Simulation summary

Crystal	Theory	Remark	Result
amorphous HfO2–crystalline NbTaC2 interface, interfacial oxygen 2 nm⁻²	r2SCAN	a learned potential made the glass; this method failed its lab check	WF_eff 4.791 eV
film of NiAs(10-11) (P6_3/mmc) on SrNiF6(11-20) (R-3m)	r2SCAN+rVV10	this method failed a lab check: work of separation	separation work 1.54 J/m²
amorphous Ga0.6Si0.4O1.46N0.16 on 4H-SiC	r2SCAN with hybrid band edges	a learned potential made the glass; this method failed a lab check: barrier for electrons	conduction band offset (Ga0.6Si0.4O1.46N0.16 relative to 4H-SiC) 0.354 eV
InAs0.9375Sb0.0625/AlAs0.1875Sb0.8125 heterojunction, pseudomorphic on GaSb(001)	HSE06 + spin-orbit coupling	-	conduction band offset (AlAs0.1875Sb0.8125 relative to InAs0.9375Sb0.0625) 1.279 eV; valence band offset (InAs0.9375Sb0.0625 relative to AlAs0.1875Sb0.8125) -0.047 eV; computed band gap of InAs0.9375Sb0.0625 0.208 eV; computed band gap of AlAs0.1875Sb0.8125 1.441 eV
BaMg2Sb2(10-11) (P-3m1) grown on Te2SO7(010) (Pmn2_1)	r2SCAN+rVV10 with HSE06 band edges	-	valence band offset (BaMg2Sb2 relative to Te2SO7) 4.54 eV; conduction band offset (BaMg2Sb2 relative to Te2SO7) 0.88 eV
MgS0.9375Se0.0625/Zn0.8125Cd0.1875S0.3125Se0.6875 on GaAs(001)	HSE06 + spin-orbit coupling	-	conduction band offset (Zn0.8125Cd0.1875S0.3125Se0.6875 relative to MgS0.9375Se0.0625) -0.740 eV; valence band offset (MgS0.9375Se0.0625 relative to Zn0.8125Cd0.1875S0.3125Se0.6875) -1.319 eV; computed band gap of MgS0.9375Se0.0625 4.348 eV; computed band gap of Zn0.8125Cd0.1875S0.3125Se0.6875 2.289 eV
film of Nb(100) (Im-3m) on Mg3NF3(100) (Pm-3m)	r2SCAN+rVV10	this method failed a lab check: work of separation	separation work 1.36 J/m²
film of TiH2(101) (I4/mmm) on RbDyS2(0001) (R-3m)	r2SCAN+rVV10	-	minimum interfacial distance 3.18 Å; interfacial dipole 2.41 eV
a-SiO2/largely crystalline HfO2 with a dipole layer of mixed oxide, 75% Lu plus 25% Ca	r2SCAN with HSE06's opening	a learned potential made the glass	computed slab bandgap 4.879 eV
film of Cu(100) (Fm-3m) on Sr2ZnN2(001) (I4/mmm)	r2SCAN+rVV10	this method failed a lab check: work of separation	separation work 1.31 J/m²
Ga/Ga2AsSb(110) interface	r2SCAN with HSE06 band edges	this method failed a lab check: a barrier's change between two contacts on one III–V crystal; this method failed a lab check: a barrier's change between two nitrides or other such compounds on Si or Ge	electron injection barrier 0.31 eV; hole injection barrier 0.10 eV
Ti5Si3/Si(110) interface, with segregated Sr	r2SCAN	-	interfacial energy per unit area (γ_int) 0.65 J/m²